Calculated properties

## gas-phase protonolysis TS for Si(CH3)4 + PH3 → CH3Si(CH3)2PH2 + CH4, on the S = 0 spin surface
ωB97X-D3(BJ) results
H-C distance (forming bond): 1.29 Å
H-C Mayer bond order (forming bond): 0.46

## product complex of the gas-phase silylation Rh(EtCp)(cod) + SiH4 → Rh(SiH3)(cod) + EtCpH, singlet; EtCpH: 1-ethylcyclopentadiene, cod: 1,5-cyclooctadiene
ωB97X-D3(BJ) results
H-C distance (bond that the reaction forms): 1.09 Å
H-C Mayer bond order (bond that the reaction forms): 0.94

## the reactant complex of the gas-phase protolysis Sc(Me-amd)Cp2 + HCl → Sc(Me-amd)CpCl + CpH, singlet; Me-amd: N,N'-dimethylacetamidinate
ωB97X-D3(BJ) results
H-C distance (bond that the reaction forms): 2.93 Å
H-C Mayer bond order (bond that the reaction forms): 0.00

## gas-phase protonolysis transition state [AlH(CH3)2 + CH3C(O)OH → AlH(CH3C(O)O)(CH3) + CH4], on the S = 0 spin surface
ωB97X-D3(BJ) results
H-C distance (forming bond): 1.46 Å
H-C Mayer bond order (forming bond): 0.41